First-principles data

formula	symmetry	theory	Seebeck coefficient S of the undoped material at 900 K [μV K⁻¹]
TeSe3O	P1	HSE06+SOC	-302